Simulation summary

Calculations on F at an O vacancy near the interface of SiO2 with Si-strained Si0.5Ge0.5(001) (located in Si0.5Ge0.5, interface 1 at a distance of 0.3 Å) with TASK (remark: one site in one model; the same calculation in HSE06 missed its lab check) yield an Et − Ev (+1/-1), Si0.5Ge0.5 of 0.14 eV.